First-principles data

1. CH₃C(CH)CHC(CH₂)CH₂* → CH₃C(C)CHC(CH₂)CH₂* + H* on Ru(101̄5): rev-vdW-DF2 (remark: this method missed its lab check) energy barrier for the surface reaction from the adsorbed initial state 0.27 eV
2. SiHN(C(CH₃)(NCH₃))(CH₃)_ad → SiN(C(CH₃)(NCH₃))(CH₃)_ad + H_ad on CoSi₂(111) (Si termination): RPBE//rev-vdW-DF2 energy barrier for the surface reaction from the adsorbed initial state 1.04 eV
3. ring-opening step cyclo[CCHCHCHCH]* -> CHCHCHCCH* on the Cu(111) surface: rev-vdW-DF2 (remark: this method missed its lab check) energy barrier for the surface reaction from the adsorbed initial state 1.76 eV
4. surface reaction Rh(CH₂CHCH₂)(CO)₂_ads → Rh(CH₂CHCH₂)(CO)_ads + CO_ads over Rh(211): rev-vdW-DF2 (remark: this method missed its lab check) energy barrier for the surface reaction from the adsorbed initial state 0.11 eV, ETS − E(gas-phase reactant) -4.19 eV
5. the reaction SiHF2* → SiHF* + F* on Ni/Si-terminated NiSi(010) (axes b < a < c): r2SCAN+rVV10//rev-vdW-DF2 (remark: the same calculation in rev-vdW-DF2 missed its lab check) energy barrier for the surface reaction from the adsorbed initial state 0.12 eV
6. splitting of chemisorbed CH₃NH₂ into adsorbed CH₃NH and a hydrogen adatom on Si-terminated NiSi₂(111): r2SCAN+rVV10//rev-vdW-DF2 (remark: the same calculation in rev-vdW-DF2 missed its lab check) energy barrier for the surface reaction from the adsorbed initial state 1.05 eV, ETS − E(gas-phase reactant) -0.21 eV
7. the reaction Ti(N(CH3)2)2Cl* → Ti(N(CH3)2)2* + Cl* on Si-terminated C49-TiSi2(021) (axes a < c < b): rev-vdW-DF2 (remark: this method missed its lab check) energy barrier for the surface reaction from the adsorbed initial state 0.58 eV
8. the reaction CO2* → CO* + O* on Mo(111): RPBE//rev-vdW-DF2 energy barrier for the surface reaction from the adsorbed initial state 0.92 eV, ETS − E(gas-phase reactant) -0.37 eV
9. Co(0001): cyclo[C(CH₂CH₃)CH₂CH₂CH₂CH₂]* → cyclo[C(CH₂CH₃)CH₂CH₂CH₂CH]* + H*: r2SCAN+rVV10//rev-vdW-DF2 (remark: the same calculation in rev-vdW-DF2 missed its lab check) energy barrier for the surface reaction from the adsorbed initial state 0.10 eV
10. the reaction O2* → 2 O* on Ir(111) precovered with 3.1 acac per nm², 1.61 nm² cell, acac: acetylacetonate: optB88-vdW//rev-vdW-DF2 (remark: the same calculation in rev-vdW-DF2 missed its lab check on clean surfaces' barriers; the layer rearranges into a lower form than its reference; an adsorbed state may be short-lived; the layer has a lower arrangement that the search missed; the barrier may be far too high, as the path may not begin at the reactant's lowest pose; counts from the reactant's rearranged layer; the top may be too high, as its layer is in a higher form than the reactant's; the search may have missed a lower arrangement of the layer) energy barrier for the surface reaction from the adsorbed initial state 0.28 eV
11. the reaction Ta(HCl)(NH)Cl* → Ta(NH)Cl* + HCl* on N-terminated ε-TaN(10-11): optB88-vdW//rev-vdW-DF2 (remark: the same calculation in rev-vdW-DF2 missed its lab check; only an estimate, as no saddle converged; a reactant or product has no intact minimum) energy barrier for the surface reaction from the adsorbed initial state 0.38 eV
12. reaction Ni(CH2CHCH2)(Cp)* → Ni(CH2CHCH2)* + (Cp)* on Al/Ni-terminated NiAl(110) precovered with 2.1 CH2CHCH2 per nm², lateral cell area: 0.94 nm²: optB88-vdW//rev-vdW-DF2 (remark: the same calculation in rev-vdW-DF2 missed its lab check on clean surfaces' barriers; a lower path may have been missed; DFT didn't follow the whole path) energy barrier for the surface reaction from the adsorbed initial state 1.08 eV, ETS − E(gas-phase reactant) 0.19 eV
13. splitting of chemisorbed CH₃C(C)CH₂ into adsorbed CH₂C(C)CH₂ and a hydrogen adatom on Al-terminated Al₃Ta(110): r2SCAN+rVV10//rev-vdW-DF2 (remark: the same calculation in rev-vdW-DF2 missed its lab check) energy barrier for the surface reaction from the adsorbed initial state 1.50 eV
14. dissociation step *Al(CH₃)₂Cl₂ → *Al(CH₃)Cl₂ + *CH₃ on the (111) facet of Al₃Sc terminated by both Al and Sc: r2SCAN+rVV10//rev-vdW-DF2 (remark: the same calculation in rev-vdW-DF2 missed its lab check; a lower path, on which other bonds change too, may exist; only an estimate, as no saddle converged) energy barrier for the surface reaction from the adsorbed initial state 0.83 eV
15. elementary step CH₂* → CH* + H* on β-Mo₂N(001) (Mo/N termination): optB88-vdW//rev-vdW-DF2 (remark: the same calculation in rev-vdW-DF2 missed its lab check) energy barrier for the surface reaction from the adsorbed initial state 0.10 eV
16. COH(ads) → OH(ads) + C(ads) on θ-CuAl₂(001) with Al termination: RPBE//rev-vdW-DF2 energy barrier for the surface reaction from the adsorbed initial state 0.52 eV